Br substituting for S (next to 2 Ti and 1 Zr) in ZrTiS4 [C2/m] (1 in 24) was studied in rVV10 (remark: doubtful), where its net μ$_{spin}$ per cell equals 0.416 μB and its maximum site-projected spin moment equals 0.107 μB.
MgNbRuAl [F$\bar{4}$3m] was studied in HISS (remark: doubtful), where its directional harmonic mean hole mass ⟨1/m$_{h}$*⟩⁻¹ equals 0.496 m₀.
Within DFT-PBEsol, nitrogen incorporated on the oxygen sublattice (next to 4 In) in ordered In$_{1.5}$Al$_{0.5}$O$_{3}$ [P$\bar{6}$m2] (1/18 substitution) is found to have a net μ$_{spin}$ per cell of 1 μB and a maximum site-projected spin moment of 0.344 μB.
A slab model of the (110) surface of Pd$_{8}$Te (approximately 12 Å thick, with Pt on the outermost Pd sites) was studied in DFT-r2SCAN, where its near-Fermi-level density of states (DOS, window half-width ≈ 0.2 eV) equals 1.037 states/eV per atom.
Within mBEEF, neutral hydrogen in an interstitial position in Al$_{3}$PAs$_{2}$ [I$\bar{4}$m2] (30-atom supercell, elemental reference states) is found to have a formation enthalpy of 2.16 eV.
Lithium incorporated on the nickel sublattice (site 4 of 4) in Fe$_{4}$Pt$_{3}$Ni$_{7}$ [P4/mmm] (doped with 14.3% lithium) was studied in AM05, where its near-Fermi-level density of states (DOS, window half-width ≈ 0.4 eV) equals 1.169 states/eV per atom, its electron spin polarization in an energy window around E$_{F}$ equals -44.09 %, its net μ$_{spin}$ per cell equals 15.12 μB and its maximum site-projected spin moment equals 2.682 μB.
Calcium incorporated on the magnesium sublattice (site 2 of 2) in MgS [Pmmn] (1/24 substitution) was studied in DFT-r2SCAN, where its substitutional energy equals -0.84 eV.
Within DFT-HSE06, the EuSnF$_{7}$ (100) surface [P2$_{1}$] (t$_{film}$ = 11.8 Å) is found to have a calculated electronic band gap of 4.18 eV.